Computed values

| Compound | Symmetry | Case | Method | Remark | Bulk modulus [GPa] |
|---|---|---|---|---|---|
| Ba2SbBr | R-3m | - | SevenNet-l3i5 (machine-learned potential) | - | 28 |
| SmCoSn | P4/nmm | - | PET-OMat-S (machine-learned potential) | - | 69 |
| Ba$_4$O$_7$SW$_2$ | C2/m, monoclinic | - | PET-MAD-S 1.6 (machine-learned potential) | - | 115 |
| intermetallic PdCu$_2$Li$_2$ | R-3m, rhombohedral | cell parameters taken from PdCu$_2$Zn$_2$ | GGA-PBEsol | - | 62 |
| Nb2Ru | I4/mmm | - | PET-OMAD-S (machine-learned potential) | - | 206 |
| intermetallic Nb$_3$Ga$_4$ | Immm, orthorhombic | - | PET-MAD-S 1.6 (machine-learned potential) | - | 144 |
| MgO$_7$Si$_2$Zr | C2, monoclinic | - | MACE-MPA-0 (machine-learned potential) | - | 125 |
| lanthanum scandium oxide LaScO | P4/nmm, tetragonal | - | r²SCAN | - | 54 |
| C$_8$Ge$_7$Nb | P3m1, trigonal | - | PET-OMat-S (machine-learned potential) | - | 163 |
| C$_{22}$H$_{32}$S$_4$ | P-1, triclinic | - | r²SCAN+D3(BJ) | - | 12 |
| N$_5$Sb$_3$ | C2/c, monoclinic | - | PET-MAD-S 1.6 (machine-learned potential) | - | 66 |
| Zr3Bi2Ga | Cmcm | - | GGA-PBEsol | - | 96 |
| Br$_6$Cu$_2$Te | R-3, rhombohedral | - | r²SCAN+D3(BJ) | - | 18 |
| SiSn | P63mc | - | DFT-LDA | - | 66 |
| intermetallic Ta$_{12}$Os$_3$Ir | I4/mmm, tetragonal | - | MACE-MPA-0 (machine-learned potential) | - | 289 |
| barium titanium tin oxide Ba$_2$TiSnO$_6$ | P4/mmm, tetragonal | cell parameters taken from Ba$_2$ZrSnO$_6$ | PET-MAD-S 1.6+D3(BJ) (machine-learned potential) | - | 118 |
| strontium magnesium oxide Sr$_3$MgO$_4$ | Pm-3m, cubic | - | GGA-PBEsol | - | 102 |
| Sr4SbAsBr2 | P21/m | - | PET-OMat-S (machine-learned potential) | - | 22 |
| Fe6GaSi | R-3m | - | PET-OMat-S (machine-learned potential) | - | 164 |
| Ta3Pt2Ni | P21/m | - | GGA-PBEsol | - | 235 |
| intermetallic SrAgZn | P-62m, hexagonal | - | PET-MAD-S 1.6 (machine-learned potential) | - | 39 |
| Fe6AlGaSi4 | P6/mmm | - | HSE | doubtful | 128 |
| intermetallic Nb$_3$Cu | Pm-3n, cubic | - | HSE | - | 178 |
| CsAgC2 | P42/mmc | - | r²SCAN | - | 24 |
| Ca$_3$Ga$_3$O$_{14}$SbSi$_2$ | P321, trigonal | - | SevenNet-l3i5 (machine-learned potential) | - | 101 |
| As$_4$Ga$_3$In$_3$P$_2$ | P3m1, trigonal | - | PET-OMAD-S (machine-learned potential) | - | 60 |
| niobium gallium carbide Nb$_2$GaC | R3m, rhombohedral | - | r²SCAN | - | 190 |
| AsBiMg$_2$O$_6$ | R3, rhombohedral | - | r²SCAN | - | 146 |
| zirconium tungsten hafnium carbide ZrW$_2$HfC$_4$ | C2/m, monoclinic | - | MACE-MPA-0 (machine-learned potential) | - | 342 |
| sodium thorium arsenide Na$_2$ThAs$_2$ | P-3m1, trigonal | cell parameters taken from Na$_2$ThP$_2$ | r²SCAN | - | 66 |
| scandium hafnium iron germanide ScHfFeGe$_2$ | C2/m, monoclinic | - | GGA-PBEsol | - | 144 |
| Ag3PSe4 | P-43m | - | SG4 | - | 56 |